Crystal	Space group	Case	Functional	Remark	Result
Pt	Fm-3m	freestanding 1.18 nm thick membrane with (100) surface orientation, made, number of atomic layers N = 6	RPBE on rescaled PBEsol geometries	this method missed its lab check on elements' work functions	Φ 5.51 eV
Ta	Im-3m	freestanding [100]-oriented nanowire, 1.06 nm in diameter,, 16 atoms per unit cell	DFT (r2SCAN)	this method missed its lab check on elements' work functions; magnetic here, unlike the bulk, perhaps spuriously	Φ 4.04 eV
atomic rhodium adsorbed as a layer on Al/Rh-terminated RhAl(110)	-	simulation cell of 1.01 nm² in the surface plane	rev-vdW-DF2	lies above a mixture of thinner and denser layers in rev-vdW-DF2	surface work function at 4.0 adsorbates/nm² 4.67 eV; q_Bader per adsorbate (average, 4.0 nm⁻²) -0.81 e; surface work function at 5.9 adsorbates/nm² 4.83 eV; q_Bader per adsorbate (average, 5.9 nm⁻²) -0.58 e; surface work function at 7.9 adsorbates/nm² 5.05 eV; q_Bader per adsorbate (average, 7.9 nm⁻²) -0.47 e
pseudomorphic Mo/Nb(110)	-	film thickness 1 ML	r2SCAN+rVV10	-	electron work function 4.55 eV; min. distance, first deposited layer to substrate niobium atoms 2.63 Å; atoms-in-molecules (AIM) charge per atom of the first layer -0.30 e; absolute value of the Hirshfeld-projected spin moment per atom, top layer 0.00 Bohr magnetons; d-band center of the topmost atomic layer (E_F = 0) 0.21 eV